First-principles data

(Na, B)-codoped w-ZnO with Na on 8.33% and B on 8.33% of cation sites, no applied stress, one SQS realization with cell contents Zn₄₀Na₄B₄O₄₈ by r²SCAN+rVV10 -> mean Z* of O normal to the c axis -1.98 e, mean BEC of O along c -2.07 e
wurtzite-structure Zn₀.₆₇Mg₀.₃₃O with 8.33% cation-site occupancy by gallium and 4.17% charge-compensating metal-site vacancies, no applied stress, one SQS realization with cell contents Zn₂₆Mg₁₆Ga₄O₄₈ by r²SCAN+rVV10 -> mean Z* of O normal to the c axis -1.95 e, mean BEC of O along c -2.01 e